Computed values

| crystal | symmetry | case | functional | remark | result |
|---|---|---|---|---|---|
| ordered Hf1.5Ti0.5VSi2Ge | Pmm2 | - | PBEsol | - | volume 15.4 Å³ per atom |
| Al2NiRu2 | I4mm | neutral nickel antisite on the aluminum site (Ni_{Al}) (14-fold site), relative to the pure elements, supercell of 25 atoms | LDA | doubtful: it includes the strain energy of another functional's geometry | formation energy 1.58 eV |
| SrCaRuGa | Pm | - | PET-OMAD-S (machine-learned potential) | - | energy of mixing from Sr2RuGa and Ca2RuGa in the R3m structure -1.808 meV/atom |
| TiTaMoRu | F-43m | Hf substituting for Mo, 1 in 8 | rMS-RPBEl | doubtful: it includes the strain energy of another functional's geometry | substitution energy 0.87 eV |
| (100)-oriented Al3As2Sb surface | Pmn21 | 12.4 Å slab | HSE06 | - | ionization energy 5.61 eV |
| (100)-oriented ordered AlP0.6Sb0.4 surface | Imm2 | 4.1 Å slab | LDA | doubtful: it includes the strain energy of another functional's geometry | surface energy 0.71 J/m² |
| In4N6ScY | C2/m | - | PBEsol | doubtful | static dielectric constant 44.1 |
| BaCa2MgSe4 | Cmcm | - | MS1 | doubtful: it includes the strain energy of another functional's geometry | formation energy -1.93 eV per atom |
| (10-10)-oriented NiSn5Y3 surface | P-62m | 19.9 Å slab | r2SCAN+rVV10 | - | surface energy 0.68 J/m² |
| Ca2V2O7 | C2/m | - | HSE06 | - | bulk modulus 78 GPa |
| Ni12Si7Zr2 | P-3 | substitutional zinc on the silicon site (Zn_{Si}) (6-fold site), 1/14 substitution | WC | doubtful: the average over energy may be far from the value at the Fermi level itself, and can even change the other way | density of states within about 0.4 eV of the Fermi level 0.539 states/eV per atom |
| GaPdRhZn | - | thin film exposing the (110) face, approx. thickness 8 Å, Al instead of the outermost Ga | rev-vdW-DF2 | - | work function 5.08 eV |